Calculated properties

## Mg6VO8 [Fm-3m, cubic]
r2SCAN+U results
remark: the magnetic order is undecided
net magnetic moment: 0.07 μB per atom

## Cs2Ta3ReO12 [P4_332, cubic]
r2SCAN results
net magnetic moment: 0.00 μB per atom

## Cs2Li3Lu9O16 [P-3m1, trigonal]
r2SCAN results
net magnetic moment: 0.00 μB per atom

## Ni(IO3)2 [Pa-3, cubic]
r2SCAN+U results
net magnetic moment: 0.22 μB per atom